DFT results

We ran DFT-PBEsol on the (001) face of Pt₃Si (Pnma) (thickness t = 8.3 Å) and found that its work function Φ is 5.1 eV.
When the (100) face of Ca₂Au₂Zn (P4/mbm) (thickness t = 11.0 Å) is calculated with DFT-PBEsol, the surface formation energy is 0.8 J m-2.
When SrIn₈ (I4/mmm) is calculated with DFT-PBEsol, the lattice constant a is 9.800 Å and the c is 4.981 Å.
When Na substituting for Sr in Sr3Al3Ge2SbO14 (P321) (1 in 6) is calculated with DFT-r2SCAN, the energy of substitution is 5.8 eV.